At the rVV10 level, PtV2Se6 in C2/m, #12 shows a density of states within about 0.4 eV of the Fermi level of 0.545 states/eV per atom, a spin polarisation near the Fermi level of 33.98 % and a largest spin moment on one atom of 1.144 μB.